Simulation summary

Formula; Space group; System; Method; Remark; Result
first transition state of H₃PO₄-mediated Si-N bond cleavage in Si(OH)₂F-NHSiH₃ (silicon nitride cluster) with H₃O⁺ present, in water; -; "3 further explicit waters, etchant at 1 mol/L, its parts already together, associative path; at this point: Si-O forms"; B3LYP-D4/C-PCM; -; "Si–N_LG distance (LG: leaving group) 1.820 Å; imaginary frequency magnitude 32 cm^-1; length of the partially formed Si-O bond 2.416 Å; bond angle between the attacking and departing groups 76 °"
a-InZnO (In:Zn = 1:2); -; "Zn atom (bonded to 4 O; 3.50 Å from the defect) at interstitial H (charge +1; as a hydroxyl; nearest metals Zn at 2.4 Å, Zn at 2.5 Å, In at 2.7 Å, In at 2.7 Å and Zn at 3.0 Å)"; DFT-r2SCAN; "not checked against measurements; a learned potential made the glass; without the cell's charged background, about 0.2 eV higher per unit of positive charge; with the core hole its sign may differ"; "ΔE_B(Zn 1s, initial state) with respect to the pristine-film Zn average 0.00 eV; Zn 1s BE shift (initial state only, same atom, defective minus pristine) 0.04 eV"
luzonite Ga3AlAs4; P-43m; Pt on Ga's site, an ordered alloy; DFT-HSE06; -; "nearest-neighbour Pt–As distance, charge state +1 2.40 Å; Pt off-site displacement, q = +1 0.23 Å; nearest-neighbour Pt–As distance, charge state 0 2.40 Å; Pt off-site displacement, q = 0 0.21 Å; nearest-neighbour Pt–As distance, charge state -2 2.43 Å; Pt off-site displacement, q = -2 0.01 Å"
lattice diffusion of W in Cu; -; -; DFT-PBEsol; the same calculation in r2SCAN missed its lab check; diffusion barrier of the W_CuV_Cu pair 1.14 eV
amorphous In-Ga-Zn oxide (In:Ga:Zn = 2:1:1); -; "O atom (neighbours Ga at 1.91 Å (which has 4 O), In at 2.21 Å (5 O), In at 2.22 Å (6 O), In at 2.29 Å (6 O); 3.23 Å from the defect) at an O vacancy holding one H (charge 0; as H on metal; the missing O was bonded to 2 In and 1 Ga; nearest metals In at 1.7 Å, Ga at 2.0 Å, In at 2.2 Å, Zn at 3.8 Å and In at 3.9 Å)"; LAK on r2SCAN geometries; "a learned potential made the glass; it may ionize in a larger cell; this form is never the stable one in HSE06"; "local s spin magnetization inside the PAW sphere 0.008 electrons; spin-up minus spin-down p occupancy of the atom's PAW sphere 0.070 electrons"
ZrO₂, tetragonal, S.G. P42/nmc, cation sites 6.25% Zn and 6.25% Mo; -; stress-free, one quasi-random Zr28Zn2Mo2O64 cell; DFT (LDA); "not checked against measurements; the tetragonal cell is distorted, and is tetragonal only on average; the cell is held, and may deform if free"; mean optical dielectric constant 5.67
CH adsorbed on Ir(211) with an O precoverage of 5.5 nm⁻²; -; 1.09 nm² cell; rev-vdW-DF2; -; "Bader net charge Q_ads -0.26 e; change in work function due to adsorption 0.18 eV; wavenumber of the stiffest harmonic adsorbate mode 3012 cm^-1"
HfO2; Pca21; Zr on Hf's site, charge -1, spin 1/2, about C1 symmetry, nucleus: Hf with 7 O at 2.05 to 2.23 Å, 3.39 Å from the atom with the most spin; DFT-HSE06; "hardly checked against measurements for such a metal; the electron may be partly the host's own; the isotropic part lacks core polarization"; "isotropic component of the ¹⁷⁷Hf hyperfine tensor -4.97 MHz; ¹⁷⁷Hf anisotropic hyperfine parameter b (A∥ = a + 2b) 0.82 MHz"